DFT results

Task: estimate the SevenNet-0 (machine-learned potential) result for ordered Cd0.1Zn0.9 in No. 38 (-0.75% equibiaxial strain in (001)) (remark: doubtful: it relaxed to a cell whose proportions differ from the given one's by over 8%).
Answer: cell volume per atom 16 Å^3/atom